With optB88-vdW//rev-vdW-DF2, we obtain for the reaction cyclo[C(CH3)N(CH3)SiN(CH3)]* → SiN(C(CH3)(NCH3))(CH3)* on Ir(111) (remark: the same calculation in rev-vdW-DF2 missed its lab check) an E_a from the adsorbed reactant of 0.58 eV. With r²SCAN+rVV10//rev-vdW-DF2, we obtain for the reaction Cu(dmap)2* → Cu(dmap)* + dmap* on Al-terminated θ-CuAl2(001) precovered with 3.8 CH3 per nm² (1.83 nm² cell, dmap: 1-dimethylamino-2-propoxide) (remark: the same calculation in rev-vdW-DF2 missed its lab check on clean surfaces' barriers; the surface itself rearranges; the layer rearranges into a higher form than its reference, and a lower one may exist; the saddle has no imaginary mode on a rigid slab; the search may have missed a lower arrangement of the layer) an E_a from the adsorbed reactant of 0.02 eV. With r²SCAN+rVV10//rev-vdW-DF2, we obtain for SiBr2N(CH3)2* → N(CH3)2* + SiBr2* on TiSi(210) (Si-term., b < c < a) (remark: the same calculation in rev-vdW-DF2 missed its lab check) an E_a from the adsorbed reactant of 0.88 eV. Calculations on MoHF4* → MoF4* + H* on Mo(110) with r²SCAN+rVV10//rev-vdW-DF2 (remark: the same calculation in rev-vdW-DF2 missed its lab check) yield an E_a from the adsorbed reactant of 0.03 eV. With RPBE//rev-vdW-DF2, we obtain for the dissociation step *Rh(C2H5)(CO)2 → *Rh(CO)2 + *C2H5 on the (111) facet of Rh an E_a from the adsorbed reactant of 0.67 eV. With r²SCAN+rVV10//rev-vdW-DF2, we obtain for the surface reaction CHCHCHCHC_ads → CHCHCHC_ads + CH_ads at the Al/Rh-terminated (110) surface of RhAl (remark: the same calculation in rev-vdW-DF2 missed its lab check) an E_a from the adsorbed reactant of 1.57 eV. With rev-vdW-DF2, we obtain for the reaction CH2NH* → CHNH* + H* on W(110) (remark: this method missed its lab check) an E_a from the adsorbed reactant of 0.30 eV and an E_TS − E(gas-phase reactant) of -2.52 eV. With optB88-vdW//rev-vdW-DF2, we obtain for the reaction CH3CH2CH2* → CH3CH2CH* + H* on Al-terminated γ-TiAl(110) (remark: the same calculation in rev-vdW-DF2 missed its lab check) an E_a from the adsorbed reactant of 0.84 eV. With RPBE//rev-vdW-DF2, we obtain for the surface reaction SiH3I* → SiH2I* + H* on the Si-terminated PtSi(011) surface (axes b < a < c) (remark: the reactant is unbound in this method, so this means little) an E_a from the adsorbed reactant of 0.31 eV. Calculations on the reaction W((CH3)3CN)2(CH3NCH2)(N(CH3)2)* → W((CH3)3CN)2(N(CH3)2)* + CH3NCH2* on Si-terminated tetragonal WSi2(112) with RPBE//rev-vdW-DF2 (remark: the barrier may be too low, as DFT didn't follow the whole path) yield an E_a from the adsorbed reactant of 0.38 eV. With optB88-vdW//rev-vdW-DF2, we obtain for the reaction CH3CC* → CH2CC* + H* on Si-terminated hexagonal MoSi2(10-11) (remark: the same calculation in rev-vdW-DF2 missed its lab check) an E_a from the adsorbed reactant of 1.47 eV. Calculations on the reaction cymene* → cyclo[C(CH(CH2)(CH3))CHCHC(CH3)CHCH]* + H* on Ru(10-15) (cymene: p-cymene) with RPBE//rev-vdW-DF2 yield an E_a from the adsorbed reactant of 0.49 eV and an E_TS − E(gas-phase reactant) of -0.15 eV. With optB88-vdW//rev-vdW-DF2, we obtain for the reaction Al(CH3CH(CH2)CH3)(CH3CH(CH3)O)* → Al(CH3CH(CH2)CH3)* + CH3CH(CH3)O* on Al-terminated Al3Ti(110) (remark: the same calculation in rev-vdW-DF2 missed its lab check; the saddle has no imaginary mode on a rigid slab) an E_a from the adsorbed reactant of 0.75 eV. Calculations on the reaction IrCp(CO)2* → Ir(cyclo[CCHCHCHCH])(CO)2* + H* on Si-terminated IrSi(011) (axes b < a < c) with rev-vdW-DF2 (remark: this method missed its lab check) yield an E_a from the adsorbed reactant of 0.93 eV and an E_TS − E(gas-phase reactant) of -1.30 eV. Calculations on Mo(NH2)Cl4* → Mo(NH)Cl4* + H* on the Mo/N-terminated β-Mo2N(001) surface with RPBE//rev-vdW-DF2 yield an E_a from the adsorbed reactant of 1.39 eV. With optB88-vdW//rev-vdW-DF2, we obtain for the surface reaction SiH3N(CH3)2(a) → N(CH3)2(a) + SiH3(a) over Ni-terminated Ni2Si(100) (δ phase, axes b < a < c) (remark: the same calculation in rev-vdW-DF2 missed its lab check; it probably has a faster way to split) an E_a from the adsorbed reactant of 0.89 eV and an E_TS − E(gas-phase reactant) of -1.27 eV.